Simulation summary

With harmonic transition-state theory on rev-vdW-DF2, we obtain for the reaction Ru(Cp)* → Ru(cyclo[CCHCHCHCH])* + H* on Ru(0001) (remark: this method missed its lab check on barriers) a log10 of the forward rate constant in s⁻¹ (200 °C) of 3.2, a log10 of the forward rate constant in s⁻¹ (300 °C) of 4.7, a log10 of the forward rate constant in s⁻¹ (400 °C) of 5.8 and a log10 of the backward rate constant in s⁻¹ (300 °C, per site at unit coverages) of 3.1. With r2SCAN+rVV10//rev-vdW-DF2, we obtain for surface decomposition of SiF3CH3* to SiF2CH3* + F* on the Si termination of TiSi2(111) in the C54 phase (remark: the same calculation in rev-vdW-DF2 missed its lab check) an activation barrier from the adsorbed reactant of 1.01 eV and an energy of the transition state relative to the gas-phase reactant of 0.72 eV. Calculations on a Si dangling bond (backed by two Si and one Ge, a model of the Pb1 centre) near the interface of SiO2 on Si0.75Ge0.25(001) strained to Si (1.0 Å into the Si0.75Ge0.25 from interface 1, total charge 0, reaction: Si• + HF → Si-F + H) with HISS (remark: one path at one site in one model; an end point may not be fully relaxed; the path dips below its start; not checked against measurements) yield an energy of the initial state relative to the neutral dangling bond alone and HF in the gas of -0.12 eV. Calculations on gaseous WO2HCl with PBE0-D3(BJ) yield a dipole moment of 2.20 D, a HOMO energy of -9.66 eV, a calculated HOMO-LUMO gap of 6.26 eV, a zero-point energy of 39.6 kJ/mol, a standard entropy at 298 K of 321 J/(mol K) and a harmonic wavenumber of the strongest infrared band of 1031 cm-1. With PBEsol, we obtain for C diffusion along the coincidence interface of Rh(111) with Al-terminated α-Al2O3(0001) (matched at 3:1 surface cells, rotated by 30°, Al2O3 strained by -2.2% and -2.2%) (remark: the same calculation in r2SCAN missed its lab check; an idealized interface; the cell's two interfaces act on each other across the thin layer) a segregation energy from its most stable site in bulk Rh (negative if bound) of 0.18 eV. With PBEsol + transition-state theory with r2SCAN vibrations, we obtain for substitutional Al on the Cu sublattice paired with a single Cu vacancy in tetragonal CuAl2 (copper dialuminide) (space group #140) (remark: the same calculation in r2SCAN missed its lab check on diffusion in compounds) a log10 of the defect's own diffusion coefficient in cm²/s at 300 °C (in the basal plane) of -15.2. With PBEsol, we obtain for vacancy-assisted diffusion of substitutional W on Pt sites in fcc platinum (path: the lowest for long-range travel) (remark: this method missed its lab check) a lowest principal value of the saddle's elastic dipole less the ground state's orientation average (positive if it expands the crystal) of 0.1 eV, a middle principal value of the saddle's elastic dipole less the ground state's orientation average (positive if it expands the crystal) of 4.7 eV and a highest principal value of the saddle's elastic dipole less the ground state's orientation average (positive if it expands the crystal) of 14.0 eV. Calculations on a Ga atom (bonded to 4 O; 2.32 Å from the defect) at interstitial H (charge -1; as H on metal; nearest metals In at 1.8 Å, Ga at 2.3 Å, Ga at 2.7 Å, Zn at 2.8 Å and Zn at 3.0 Å) in amorphous In-Ga-Zn oxide (In:Ga:Zn = 4:2:3) with r2SCAN (remark: not checked against measurements; a learned potential made the glass; usually not the lowest form at this charge; without the cell's charged background, about 0.2 eV higher per unit of positive charge; with the core hole its sign may differ) yield an initial-state Ga 1s binding-energy shift (relative to its element's mean in the defect-free film) of 0.12 eV and an initial-state Ga 1s binding-energy shift (relative to the same atom without the defect) of -0.23 eV. Calculations on substitutional Ba on the Al site at the 180° domain wall lying in the (10-10) plane of wurtzite AlN (the zigzag inversion boundary IDB*, charge -1, one defect per 93 Å² of wall, wall moving held flat) with HSE06 on r2SCAN+rVV10 geometries (remark: not checked against measurements; uncorrected for its images' field, which can attract the wall) yield a barrier for the wall to step through the defect (easier direction) of 3.864 eV, a barrier for the wall to step through the defect (harder direction) of 3.973 eV, a highest overall climb for the wall to pass the defect (easier direction) of 4.109 eV and a highest overall climb for the wall to pass the defect (harder direction) of 4.218 eV. With optB88-vdW//rev-vdW-DF2, we obtain for Nb2B3 (space group Cmcm) (remark: not checked against measurements) a formation energy of -0.73 eV per atom. Calculations on tetragonal (P4mm) PbTiO3(001) sandwiched between short-circuited Pt(001) electrodes (16 cation planes thick, ending in TiO2 below and PbO above, fcc Pt strained to fit the film, abrupt single-domain model, polarized away from the top interface, planes counted from the interface that the polarization points away from) with r2SCAN+rVV10 (remark: not checked against measurements) yield an out-of-plane polar cation-anion offset in cation plane 7 of 0.34 Å, an out-of-plane polar cation-anion offset in cation plane 8 of 0.27 Å, an out-of-plane polar cation-anion offset in cation plane 9 of 0.34 Å, an out-of-plane polar cation-anion offset in cation plane 10 of 0.27 Å, an out-of-plane polar cation-anion offset in cation plane 11 of 0.34 Å and an out-of-plane polar cation-anion offset in cation plane 12 of 0.27 Å. With transition-state theory on r2SCAN+rVV10, we obtain for (1,3-cyclohexadiene)(p-cymene)ruthenium adsorbed on a full inhibitor layer of (dimethylamino)trimethylsilane (bound by SiMe3(NMe2) + H* → SiC3H9* + C2H7N; 2.8 per nm²) on amorphous SiO2 surface with an OH density of 4.1 nm⁻² (1.45 nm² cell) (remark: not checked against measurements; one patch of a glass that a learned potential made; the slab has a lower form; with estimated vibrations) a log10 of the rate constant of molecular desorption in s⁻¹ (150 °C) of 12.1. With HSE06//r2SCAN+rVV10, we obtain for the reaction O(surface) + F2(g) → 2 F(surface) + 1/2 O2(g) on rearranged form of amorphous HfO2 with F, after replacing 5.0 O per nm² by 2 F each (1.20 nm² cell) (remark: not checked against measurements; a rebuilt layer, which a real surface needn't reach; one patch of a glass that a learned potential made) a mean reaction energy (from zero up to this coverage) of -4.50 eV. With PBEsol on r2SCAN geometries, we obtain for a single Al impurity atom in amorphous BN with sp² bonding (charge +1, Fermi level at mid-gap, mean over cells' lowest sites) (remark: not checked against measurements; the glass is a bond-switching model) a solution energy (against bulk Al) of -3.22 eV and a solution energy (against a free Al atom) of -7.03 eV. Calculations on the gas-phase dissociative electron attachment e⁻ + GaCl2(NH2) → GaCl(NH2) + Cl⁻ with r2SCAN-D4//ωB97X-D3(BJ) (remark: not checked against measurements) yield a thermochemical threshold energy at 0 K of 0.72 eV. Calculations on hexagonal La2B3Br (space group #187) (r2SCAN structure) with PBEsol + Boltzmann transport with a constant mean free path (remark: the same calculation in r2SCAN missed its lab check; the mean Hall coefficient's sign depends on the scattering that is assumed) yield an ordinary weak-field Hall coefficient at 295 K (negative if electron-like) (field along a) of -8.74 ×10⁻¹⁰ m³/C, an ordinary weak-field Hall coefficient at 295 K (negative if electron-like) (field along c) of 3.24 ×10⁻¹⁰ m³/C and an ordinary weak-field Hall coefficient at 295 K (negative if electron-like) (averaged over directions) of -4.75 ×10⁻¹⁰ m³/C.